We ran HSE06 on a defect pair of interstitial cobalt and a substitutional germanium atom in diamond cubic Si [Fd-3m, No. 227] (charge +1, spin 1, about C2v symmetry, nucleus: Si with 3 Si at 2.35 Å and 1 Ge at 2.39 Å, 4.58 Å from the atom with the most spin, mean of 2 alike) (remark: the isotropic part lacks core polarization) and found that its smallest-magnitude principal value of the ²⁹Si hyperfine tensor is -2.96 MHz, its intermediate-magnitude principal value of the ²⁹Si hyperfine tensor is -3.10 MHz and its silicon-29 hyperfine interaction along the principal axis of strongest coupling is -4.58 MHz.

When silicon-site cobalt in 4H-CSi (4H polytype, charge -2, spin 3/2, on the hexagonal site of Si, about C3v symmetry, nucleus: Si with 4 C at 1.83 to 1.90 Å, 3.07 Å from the atom with the most spin, mean of 3 alike) is calculated with HSE06 (remark: the isotropic part lacks core polarization), the smallest-magnitude principal value of the ²⁹Si hyperfine tensor is -1.93 MHz, the intermediate-magnitude principal value of the ²⁹Si hyperfine tensor is -2.24 MHz and the silicon-29 hyperfine interaction along the principal axis of strongest coupling is -3.29 MHz.